Simulation summary

## monoclinic ordered In0.25Al0.75P in Cm, (010) slab, 3.9 Å thick film
DFT (PBEsol) results
electron affinity: 3.8 eV